Simulation summary

| compound | space group | system | theory | remark | defect formation energy at mid-gap [eV] |
|---|---|---|---|---|---|
| perovskite YGaO3 | Pnma | Ga vacancy, in the growth that favours it most | r2SCAN with HSE06 band edges | further charges may be stable | 1.32 |